Simulation summary

We ran r²SCAN+rVV10 on a K interstitial in rock salt PbSe in Fm-3m (remark: the guest may have taken a host atom's site) and found that its d_min(K–Se), q = +1 is 3.07 Å. When a K interstitial in hexagonal CdSe is calculated with DD-RSH-CAM, the d_min(K–Se), q = +1 is 2.95 Å.